First-principles data

crystal  symmetry  case  theory  remark  result
CdMnAsCl  P$\bar{6}$m2  -  LAK  doubtful  density of states within about 0.2 eV of the Fermi energy 0.016 states/eV per atom
D022 TaAl$_{3}$  I4/mmm  uniaxial [001] strain of +2%  DFT (LDA)  -  density of states within about 0.2 eV of the Fermi energy 0.156 states/eV per atom; average Fermi velocity 3.575 10⁵ m/s; strain energy per atom 5.163 meV atom⁻¹; applied uniaxial stress (σ > 0 for tension) 5.392 GPa
SnSi$_{2}$  I4/mmm  -  DFT (r2SCAN)  -  density of states within about 0.2 eV of the Fermi energy 0.450 states/eV per atom; average Fermi velocity 12.37 10⁵ m/s
NbWMo6  Pmmm  +2.4% uniaxial strain along [100]  DFT-PBE  -  density of states within about 0.2 eV of the Fermi energy 0.532 states/eV per atom; strain energy per atom 10.04 meV atom⁻¹; applied uniaxial stress (σ > 0 for tension) 8.596 GPa
WCo$_{2}$Si  Fm$\bar{3}$m  -  AM05  -  density of states within about 0.2 eV of the Fermi energy 1.426 states/eV per atom; average Fermi velocity 2.009 10⁵ m/s; spin polarization P close to the Fermi level -40.43 %; largest local spin magnetic moment μ$_{spin}$ 0.341 μB
γ-CuTi-type TiAg  -  (110) in-plane biaxial strain of +1.6%, no out-of-plane cell relaxation  DFT (r2SCAN)  -  density of states within about 0.2 eV of the Fermi energy 0.420 states/eV per atom; average Fermi velocity 4.242 10⁵ m/s; strain energy per atom 5.666 meV atom⁻¹; mean in-plane stress σ$_{∥}$ (positive = tensile) 3.567 GPa
RuCoSi2Sb2  R3m  +1% biaxial strain in the (0001) plane, other dimensions held  DFT-PBEsol  -  density of states within about 0.2 eV of the Fermi energy 0.326 states/eV per atom; strain energy per atom 3.007 meV atom⁻¹; mean in-plane stress σ$_{∥}$ (positive = tensile) 2.807 GPa
NbWO$_{5}$  I4mm  -  revPBE  -  density of states within about 0.2 eV of the Fermi energy 0.270 states/eV per atom
AuPb$_{2}$Sn$_{2}$  Aea2  -  DFT-PBE  -  density of states within about 0.2 eV of the Fermi energy 0.494 states/eV per atom
SrPtSb  P$\bar{6}$m2  (0001) in-plane biaxial strain of +1.5%, no out-of-plane cell relaxation  WC  -  density of states within about 0.2 eV of the Fermi energy 0.485 states/eV per atom; average Fermi velocity 6.086 10⁵ m/s
ordered Na$_{2}$HgSb$_{0.5}$As$_{0.5}$  Amm2  -  PBEsol+D3(BJ)  -  density of states within about 0.2 eV of the Fermi energy 0.326 states/eV per atom
SnSi7  P3m1  -  GFN1-xTB (tight binding)  -  density of states within about 0.2 eV of the Fermi energy 0.088 states/eV per atom
CaSn  Cmcm  -  WC  -  density of states within about 0.2 eV of the Fermi energy 0.484 states/eV per atom; orientationally averaged unscreened plasma frequency 3.172 eV; (ρλ)_avg over directions 25.60 10⁻¹⁶ Ω m²
PdMg  R$\bar{3}$m  -  WC  -  density of states within about 0.2 eV of the Fermi energy 0.372 states/eV per atom; total energy with respect to the CsCl structure type 214.9 meV atom⁻¹
ZnPbS$_{2}$  P4mm  -  LAK  doubtful  density of states within about 0.2 eV of the Fermi energy 0.049 states/eV per atom
ordered Hf$_{0.75}$Zr$_{0.25}$N  Imm2  uniaxial [010] strain of +1%  DFT-PBE  -  density of states within about 0.2 eV of the Fermi energy 0.263 states/eV per atom; strain energy per atom 1.767 meV atom⁻¹; applied uniaxial stress (σ > 0 for tension) 4.840 GPa